Computed values

* Au(111) grown on NiBr₂(0001), coincidence cell 2: r2SCAN+rVV10 (remark: this method failed a lab check: work of separation) work of separation 0.470 J/m²